Calculated properties

[r2SCAN meta-GGA] Ta2GaSi (space group P63/mmc), no spin: cell volume per atom = 17.4 Å^3/atom